With rev-vdW-DF2, we obtain for the band of the bend of SiH bonded to three Si (4 modes per cell) beside the reacting site before the step Ge2H6(g) → GeH3* + GeH3* (at two bonded surface atoms (bare Ge and bare Ge)) on otherwise H-passivated (110) surface of Si (1.3 nm² cell) (remark: not checked against measurements) an IR intensity per cell with the field normal to the surface of 2.3 km/mol.
With harmonic transition-state theory on rev-vdW-DF2, we obtain for the reaction CH3OH* + F* → CH3O* + HF* on Ir(100) (remark: this method missed its lab check on barriers) a 300 °C reverse rate constant per site at unit coverages, log10(k/s⁻¹) of 10.6.
Calculations on gaseous WCl5(NiPr2)⁺ (doublet, cation of: pentachloro(diisopropylamido)tungsten) with ωB97X-D3(BJ) (remark: the ion is at best metastable) yield a maximum Hirshfeld spin population on a single Cl atom of 0.03 and a diisopropylamido-ligand Hirshfeld spin of 0.93.
With r2SCAN+rVV10, we obtain for a 6-atom Mg cluster on bare TiN(100) (lowest heaped or upright form) a d$_{min}$(Mg-Mg) in the cluster of 2.96 angstrom, a min. distance to a surface nitrogen atom of 2.14 angstrom, a net spin magnetisation of the cluster by Hirshfeld partitioning of 0.3 μB and a cluster/support interaction energy with the isolated cluster kept at its adsorbed geometry (positive for attraction) of 6.08 eV.
With HSE06 at r2SCAN's lattice, we obtain for fluorine at a substitutional site in C (#227) (charge -1, C3v symmetry) a length of the defect's F-C bond of 1.315 angstrom.
Calculations on the oxygen vacancy complexed with substitutional scandium on the magnesium site in rock-salt MgO (in its lowest form at each charge) with DFT-HSE06 (remark: the pair may not be bound; not checked against measurements) yield a relaxation volume ΔV$_{rel}$ of the +2 charge state, Fermi energy at the valence band edge of 8.4 Å³ and a relaxation volume for q = +2, E$_F$ at the CBM of 29.1 Å³.
Calculations on a substrate-free layer, 1.19 nm thick, parallel to the (0001) plane of Co (#194) (6 atomic layers, with 9.6 F atoms/nm² adsorbed in an ordered layer on the top face, 300 K, current along [11-20]) with RPBE on rescaled PBEsol geometries (remark: not checked against measurements) yield a G$_{ball}$/W of 13.2 G₀/nm, a Sharvin conductance per unit cross section G$_{Sh}$/A of 0.840 ×10¹⁵ S/m², a ballistic conductance per unit area relative to bulk of 0.789, a (σ/τ)/(σ/τ)_bulk at equal constant τ of 0.704 and a G↑/(G↑ + G↓) in the ballistic limit (↑ = majority spin) of 44 %.
Calculations on a Pca2_1 Hf$_{0.5}$Zr$_{0.5}$O$_2$(111) ferroelectric capacitor with Pt(111) electrodes under short-circuit boundary conditions (6 cation planes thick, ordered alloy, fcc Pt strained to fit the film, abrupt single-domain model, polarization counted from cubic fluorite, with W in place of all the outermost cations and 1 O added for each outermost cation at its top interface, polarized away from the top interface) with r2SCAN+rVV10 (remark: the same calculation in HSE06 missed its lab check; an electrode reconstructed; sensitive to spin; the film became distorted at an interface) yield a Φ$_n$ (P pointing away from the interface) of 2.21 eV, a Φ$_n$ (P pointing toward the interface) of 2.36 eV, a p-type SBH (polarization away from the interface) of 2.36 eV and a φ$_{Bp}$ at the interface where P points from the film into the electrode of 2.22 eV.